GGA-PBEsol predicts that Sn substituting for Pd (SnPd) (next to 6 Al and 7 Pd) in Pd5Al3 [Pbam] (substituted fraction x = 1/20) has a density of states within about 0.4 eV of the Fermi level of 0.342 states/eV per atom. HSE06 hybrid DFT gives Ge substituting for C (GeC) (site 2 of 5) in Zr2Ta2MoC5 [Imm2] (substituted fraction x = 1/15) a density of states within about 0.4 eV of the Fermi level of 0.213 states/eV per atom. HSE06 hybrid DFT gives a neutral missing As atom (VAs) (site 3 of 3) in La2MnPt3As4 [P-4m2] (30-site supercell) (remark: not the ground state) a density of states within about 0.4 eV of the Fermi level of 0.277 states/eV per atom, a spin polarisation near the Fermi level of -1.55 %, a net spin moment of the cell of 13.99 μB and a largest spin moment on one atom of 4.410 μB. EV93 gives Bi substituting for Y (BiY) in YB4 [P4/mbm] (substituted fraction x = 1/8) a density of states within about 0.4 eV of the Fermi level of 0.113 states/eV per atom. HISS predicts that a neutral Hf vacancy (site 4 of 4) in VHf4TaC6 [P1] (36-atom cell) has a density of states within about 0.4 eV of the Fermi level of 0.148 states/eV per atom. r2SCAN+SOC predicts that Ga substituting for C (GaC) (next to 3 C) in GeSiC3 [Imm2] (substituted fraction x = 1/30) has a density of states within about 0.4 eV of the Fermi level of 0.082 states/eV per atom. TM predicts that TiAl2 [I4/mmm] has a density of states within about 0.4 eV of the Fermi level of 0.647 states/eV per atom. HSE06 hybrid DFT gives Ca substituting for Sr (CaSr) (5-fold site) in Sr5InGa5 [P-6m2] (substituted fraction x = 1/15) a density of states within about 0.4 eV of the Fermi level of 0.458 states/eV per atom. optPBE-vdW gives a neutral Si-on-Sn antisite (site 2 of 4) in Sn4SiGe5 [Cm] (30-atom cell) a density of states within about 0.4 eV of the Fermi level of 0.093 states/eV per atom. r2SCAN meta-GGA gives TaTi6Nb5Al12 [I4mm] a density of states within about 0.4 eV of the Fermi level of 0.629 states/eV per atom and an energy of mixing from TiNbAl2 and TaTiAl2 in the P4/mmm structure of 0.646 meV/atom. DFT-LDA gives S substituting for Se (site 1 of 2) in Ge5Se6 [C2/m] (5.56% S) a density of states within about 0.4 eV of the Fermi level of 0.414 states/eV per atom. r2SCAN+SOC predicts that Nb14RuPt [Cmmm] has a density of states within about 0.4 eV of the Fermi level of 0.909 states/eV per atom. r2SCAN+SOC predicts that La substituting for Ba (LaBa) in BaPt2Ga2 [I4/mmm] (substituted fraction x = 1/5) has a density of states within about 0.4 eV of the Fermi level of 0.535 states/eV per atom. r2SCAN+SOC predicts that Ti4Co7Ge6 [Im-3m] has a density of states within about 0.4 eV of the Fermi level of 0.741 states/eV per atom. optPBE-vdW predicts that CaLa2Zn [P4/mmm] has a density of states within about 0.4 eV of the Fermi level of 1.328 states/eV per atom. r2SCAN meta-GGA gives Sr2Ag3AlSn4 [P-4m2] (remark: doubtful) a density of states within about 0.4 eV of the Fermi level of 0.247 states/eV per atom. GGA-PBEsol gives a neutral missing Y atom (VY) in Y2NiAl8 [P4/mmm] (33-site supercell) a density of states within about 0.4 eV of the Fermi level of 0.318 states/eV per atom. HSE06 hybrid DFT gives Hf2Zr3Sb3 [P6_3/mcm] a density of states within about 0.4 eV of the Fermi level of 0.693 states/eV per atom. v2-sregTM predicts that a neutral Ba vacancy (site 2 of 2) in NaBa3Ta2O9 [P-3m1] (45-atom cell) has a density of states within about 0.4 eV of the Fermi level of 0.735 states/eV per atom. GGA-PBEsol predicts that a neutral missing Nb atom (VNb) in TiNb2Ge6 [C222] (36-site supercell) has a density of states within about 0.4 eV of the Fermi level of 0.367 states/eV per atom. WC gives Zr2Nb9 [C2/m] a density of states within about 0.4 eV of the Fermi level of 1.359 states/eV per atom. r2SCAN+SOC predicts that Sn substituting for As (SnAs) (9-fold site) in CaRh6As4 [P-6m2] (substituted fraction x = 1/12) has a density of states within about 0.4 eV of the Fermi level of 0.469 states/eV per atom. r2SCAN+SOC predicts that Bi substituting for Sn (BiSn) (site 6 of 7) in Sn7Ge2Si5 [Imm2] (substituted fraction x = 1/14) has a density of states within about 0.4 eV of the Fermi level of 0.198 states/eV per atom. GGA-PBEsol predicts that Bi substituting for Ru (BiRu) in BaSrRu2O6 [I-42m] (substituted fraction x = 1/6) has a density of states within about 0.4 eV of the Fermi level of 0.495 states/eV per atom, a spin polarisation near the Fermi level of -10.67 %, a net spin moment of the cell of 8.877 μB and a largest spin moment on one atom of 1.088 μB.